When Al(CH3CH(CH2)CH3)3 adsorbed on Al-terminated RuAl(100) precovered with 1.9 tmm per nm² (1.61 nm² cell, tmm: trimethylenemethane) is calculated with optB88-vdW//rev-vdW-DF2 (remark: the same calculation in rev-vdW-DF2 missed its lab check on clean surfaces; it binds differently on the clean surface), the coverage-induced change in adsorption energy from the clean surface (positive if weaker) is 0.56 eV. We ran rev-vdW-DF2 on adsorbed NH2NH on Mo(110) with preadsorbed C6H6 at 1.1 per nm² (in-plane cell area 1.75 nm²) (remark: this method missed its lab check on clean surfaces; the clean surface's cell may differ in width) and found that its coverage-induced change in adsorption energy from the clean surface (positive if weaker) is 0.10 eV. We ran RPBE//rev-vdW-DF2 on NO on chd-precovered Ru(0001) (1.9 chd/nm²) (1.59 nm² cell, chd: 1,3-cyclohexadiene) (remark: the same calculation in rev-vdW-DF2 missed its lab check on clean surfaces; the clean surface's cell may differ in width) and found that its coverage-induced change in adsorption energy from the clean surface (positive if weaker) is 0.01 eV. We ran r2SCAN+rVV10//rev-vdW-DF2 on atomic N adsorbed on Rh(111) precovered with 1.9 (EtCp) per nm² (1.57 nm² cell) (remark: the same calculation in rev-vdW-DF2 missed its lab check on clean surfaces; the slab's lower magnetic state isn't used; the clean surface's cell may differ in width) and found that its coverage-induced change in adsorption energy from the clean surface (positive if weaker) is 0.08 eV. When SiH3CH3 adsorbed on Si-terminated NbSi2(10-12) precovered with 5.2 I per nm² (in-plane cell area 1.53 nm²) is calculated with r2SCAN+rVV10//rev-vdW-DF2 (remark: the same calculation in rev-vdW-DF2 missed its lab check on clean surfaces; the surface itself rearranges; an adsorbed state may be short-lived; it binds differently on the clean surface), the coverage-induced change in adsorption energy from the clean surface (positive if weaker) is 0.50 eV. When SiH3SiH2 on Ni/Si-terminated NiSi(111) + 1.3 iPr-amd/nm² precoverage (1.54 nm² cell, iPr-amd: N,N'-diisopropylacetamidinate) is calculated with rev-vdW-DF2 (remark: this method missed its lab check on clean surfaces; the clean surface's cell may differ in width), the coverage-induced change in adsorption energy from the clean surface (positive if weaker) is -0.07 eV. We ran r2SCAN+rVV10//rev-vdW-DF2 on SiH3SiHSiH3 adsorbed on the Cp-precovered, Co/Si-terminated CoSi(100) surface (1.9 Cp/nm²) (in-plane cell area 1.56 nm²) (remark: the same calculation in rev-vdW-DF2 missed its lab check on clean surfaces; the slab's lower magnetic state isn't used; the clean surface's cell may differ in width) and found that its coverage-induced change in adsorption energy from the clean surface (positive if weaker) is 0.32 eV. We ran RPBE//rev-vdW-DF2 on Al(CH3)3 adsorbed on Al/Ni-terminated NiAl(110) precovered with 2.4 dmap per nm² (1.64 nm² cell, dmap: 1-dimethylamino-2-propoxide) (remark: the same calculation in rev-vdW-DF2 missed its lab check on clean surfaces; the layer has a lower arrangement that the search missed; the clean surface's cell may differ in width; it binds differently on the clean surface) and found that its coverage-induced change in adsorption energy from the clean surface (positive if weaker) is 0.22 eV.